compound, symmetry, system, method, computed lowest direct band-gap energy E_dir [eV]
Pb2SeTe, -, sheet, HSE12, 1.527
hexagonal K2NbVS4, P-6m2, -, HSE06, 0.387